Relaxed structures from a DFT study of the etch step (*Ge)GeH2F → *GeF + GeH2(g) (GeH2 leaving) on Ge(111), with one H on each top Ge atom

They can include metastable forms, forms that only their symmetry keeps from distorting, and reference structures, such as a clean host or a free molecule. Many lattices were held, and may come from another functional. Learned potentials proposed many of the starting structures, and made any amorphous part.

A slab (1 F, 55 Ge and 19 H atoms), relaxed in r2SCAN+rVV10 with the first 27 atoms held:
75
Lattice="11.9997 0 0 -5.9999 10.3921 0 0 0 25" pbc="T T F"
H 0 0 6
H 4 0 6
H 8 0 6
H -2 3.464 6
H 2 3.464 6
H 6 3.464 6
H -4 6.928 6
H 0 6.928 6
H 4 6.928 6
Ge 0 0 7.541
Ge 4 0 7.541
Ge 8 0 7.541
Ge -2 3.464 7.541
Ge 2 3.464 7.541
Ge 6 3.464 7.541
Ge -4 6.928 7.541
Ge 0 6.928 7.541
Ge 4 6.928 7.541
Ge 0 2.309 8.358
Ge 4 2.309 8.358
Ge 8 2.309 8.358
Ge -2 5.773 8.358
Ge 2 5.773 8.358
Ge 6 5.773 8.358
Ge -4 9.237 8.358
Ge 0 9.237 8.358
Ge 4 9.237 8.358
Ge -0.001 2.311 10.797
Ge 3.999 2.31 10.795
Ge 7.999 2.31 10.797
Ge -2 5.775 10.797
Ge 1.998 5.777 10.797
Ge 6 5.774 10.796
Ge -4 9.239 10.795
Ge -0.001 9.239 10.8
Ge 3.996 9.238 10.797
Ge 2 1.156 11.617
Ge 5.999 1.157 11.619
Ge 10 1.155 11.617
Ge 0.001 4.62 11.617
Ge 3.999 4.62 11.609
Ge 8.001 4.619 11.617
Ge -2.001 8.083 11.619
Ge 2 8.084 11.627
Ge 6 8.084 11.61
Ge 2.001 1.156 14.062
Ge 6.002 1.15 14.063
Ge 9.993 1.155 14.059
Ge -0.003 4.627 14.06
Ge 3.999 4.611 14.054
Ge 8.001 4.62 14.06
Ge -1.993 8.085 14.063
Ge 1.997 8.087 14.078
Ge 6.007 8.09 14.054
Ge -0.003 0.006 14.846
Ge 4.001 0 14.849
Ge -1.997 3.464 14.842
Ge 1.995 3.466 14.846
Ge 6.003 3.462 14.843
Ge -3.995 6.929 14.842
Ge 4.011 6.923 14.836
Ge 8.001 0.002 14.865
Ge 0.001 6.929 14.866
H 0.003 0.001 16.396
H 8.003 0.012 16.411
H -1.996 3.463 16.392
H 2.003 3.464 16.397
H 6.001 3.472 16.395
H -0.006 6.924 16.412
H 7.997 6.926 16.394
H -1.993 10.388 16.4
Ge 3.945 6.971 17.264
F 2.466 7.855 17.633
H 5.056 7.779 17.944
H 3.766 5.618 17.962

A slab (1 F, 55 Ge and 19 H atoms), relaxed in r2SCAN+rVV10 with the first 27 atoms held:
75
Lattice="11.9997 0 0 -5.9999 10.3921 0 0 0 25" pbc="T T F"
H 0 0 6
H 4 0 6
H 8 0 6
H -2 3.464 6
H 2 3.464 6
H 6 3.464 6
H -4 6.928 6
H 0 6.928 6
H 4 6.928 6
Ge 0 0 7.541
Ge 4 0 7.541
Ge 8 0 7.541
Ge -2 3.464 7.541
Ge 2 3.464 7.541
Ge 6 3.464 7.541
Ge -4 6.928 7.541
Ge 0 6.928 7.541
Ge 4 6.928 7.541
Ge 0 2.309 8.358
Ge 4 2.309 8.358
Ge 8 2.309 8.358
Ge -2 5.773 8.358
Ge 2 5.773 8.358
Ge 6 5.773 8.358
Ge -4 9.237 8.358
Ge 0 9.237 8.358
Ge 4 9.237 8.358
Ge 0.001 2.309 10.796
Ge 4 2.308 10.795
Ge 8 2.314 10.799
Ge -2.004 5.77 10.799
Ge 2 5.77 10.797
Ge 6.002 5.773 10.807
Ge -4.001 9.238 10.796
Ge -0.011 9.244 10.781
Ge 4.003 9.239 10.798
Ge 2.001 1.154 11.619
Ge 6.002 1.154 11.606
Ge 10.002 1.156 11.616
Ge -0.001 4.617 11.617
Ge 4.002 4.615 11.628
Ge 7.999 4.619 11.644
Ge -1.999 8.081 11.605
Ge 1.99 8.088 11.58
Ge 6.002 8.082 11.634
Ge 6.001 1.157 14.041
Ge -2.004 8.081 14.04
Ge 1.953 8.109 14.014
Ge 2.007 1.151 14.064
Ge 10.001 1.154 14.059
Ge 0.002 4.619 14.06
Ge 4.011 4.573 14.091
Ge 8 4.618 14.099
Ge 6.04 8.095 14.101
Ge 3.974 6.936 14.68
Ge 7.998 0.006 14.836
Ge -0.009 6.929 14.835
Ge -1.988 10.385 14.835
Ge 0.002 0.016 14.867
Ge 6.018 3.441 14.889
Ge -1.991 3.459 14.854
Ge 1.989 3.456 14.864
Ge -3.973 6.923 14.891
H 0.005 0.026 16.415
H 6.015 3.337 16.429
H -1.97 3.447 16.404
H 1.987 3.45 16.412
H 0.013 6.949 16.383
H -3.871 6.977 16.431
H -1.978 10.379 16.385
H 1.995 10.367 16.384
F 3.673 7.087 16.533
Ge 5.366 6.169 17.342
H 5.656 7.397 18.287
H 4.511 5.349 18.381
